Computed values

At the transition-state theory on r²SCAN+rVV10 level, tricarbonyl(trimethylenemethane)ruthenium adsorbed on a full inhibitor layer of butanethiol (bound by BuSH + F* → C4H9S* + HF; 4.2 per nm²), less one molecule per cell, on a-HfO$_2$ with 6.7 F/nm² (A = 1.19 nm² per cell) (remark: not checked against measurements; one patch of a glass that a learned potential made; the slab has a lower form; with estimated vibrations) shows an Arrhenius activation energy for molecular desorption (250 °C) of 0.66 eV, a log10(A$_{des}$ / s⁻¹) for molecular desorption at 250 °C of 17.6, a log10[k$_{des}$,mol (s⁻¹)] at 150 °C of 9.6, a log10[k$_{des}$,mol (s⁻¹)] at 250 °C of 11.2 and a log10[k$_{des}$,mol (s⁻¹)] at 350 °C of 12.2.
According to transition-state theory on r²SCAN+rVV10, tetrakis(dimethylamido)hafnium adsorbed on a full inhibitor layer of (dimethylamino)trimethylsilane (bound by SiMe3(NMe2) → SiC3H9* + C2H6N*; 1.1 per nm²), less one molecule per cell, on Ru(0001)-(2×2)-O (0.25 ML, hcp sites) (A = 1.76 nm² per cell) (remark: not checked against measurements; with estimated vibrations) has an Arrhenius activation energy for molecular desorption (250 °C) of 2.95 eV, a log10(A$_{des}$ / s⁻¹) for molecular desorption at 250 °C of 22.5, a log10[k$_{des}$,mol (s⁻¹)] at 150 °C of -12.7, a log10[k$_{des}$,mol (s⁻¹)] at 250 °C of -5.9 and a log10[k$_{des}$,mol (s⁻¹)] at 350 °C of -1.4.